Calculated properties

(001) C2HfNb2 surface in Immm by r2SCAN -> work function 2.77 eV
(10-12) N2SiTi3 surface in P63/mmc by PBEsol -> work function 3.51 eV
(10-10) FeGa2Hf6 surface in P-62m, no spin by PBEsol -> work function 4.16 eV
(13-41) Nb3W5 surface in R-3m by r2SCAN -> work function 3.99 eV